{"compound": "WFePd₆ intermetallic", "space_group": "#123", "system": "nickel on the iron site, substituted fraction x = 1/4", "method": "hybrid DFT (HSE06)", "remark": "doubtful: the cells may be in different spin or electronic states, so their differences needn't come from the stated change", "mean density of states in a window of roughly ±0.4 eV centred on E_F [states/eV per atom]": 0.248, "spin polarization P close to the Fermi level [%]": 5.35}
{"compound": "TaNbN (tantalum niobium nitride)", "space_group": "#164", "system": "tungsten on the niobium site, substituted fraction x = 1/8", "method": "DFT (PBEsol)", "mean density of states in a window of roughly ±0.4 eV centred on E_F [states/eV per atom]": 0.420}